Formula; Space group; Case; Theory; Remark; Distance from the C atom to its nearest neighbour, S (charge +4) [Å]; Displacement of the C atom from the lattice site (charge +4) [Å]; Distance from the C atom to its nearest neighbour, S (charge +3) [Å]; Displacement of the C atom from the lattice site (charge +3) [Å]
galena (PbS); Fm-3m; C on S's site; DD-RSH-CAM; this charge state isn't settled; 1.60; 3.45; 1.63; 3.37